| compound | system | theory | remark | O projectile depth at deepest penetration (from the topmost host atom, positive downward) [angstrom] | distance of closest approach between the projectile and any N atom [angstrom] | distance of closest approach between the projectile and any Si atom [angstrom] |
|---|---|---|---|---|---|---|
| reconstructed clean β-Si3N4(0001) | one impact of a neutral 5 eV O atom, normal impact, 0.1 Å off the highest Si site, straight-line path 0.10 Å from an Si 0.6 Å beneath the top and 1.66 Å from an N at the top, slab temperature 0 K | r2SCAN molecular dynamics | one trajectory, not a mean | -0.56 | 1.34 | 1.28 |